Simulation summary

Within PBEsol+DMFT, monoclinic Pt2VS6 (space group C2/m, no. 12) is found to have a maximum dynamically screened moment of a d shell in the paramagnetic state of 1.111 μB, a max. instantaneous d moment of 1.935 μB and a quasi-particle mass in units of the bare band mass of 1.992.

Within PET-OMAD-S (machine-learned potential), rhombohedral Ge3Sn6C (space group R3m, no. 160) is found to have a lowest optical phonon frequency at Γ (imaginary shown as negative) of 25.93 cm⁻¹.

Within r2SCAN, monoclinic Ca2RhZnO6 (space group C2/m, no. 12) (under an applied pressure of 10 GPa) (remark: doubtful: two programs disagree under PBEsol) is found to have a lattice constant b of 5.318 Å.

Within PBEsol, CdGa4P4S (space group R3m) (+1.5% biaxial strain in the (10-10) plane) is found to have a strain energy of 4.395 meV/atom and a mean in-plane normal stress in the tension-positive convention of 2.365 GPa.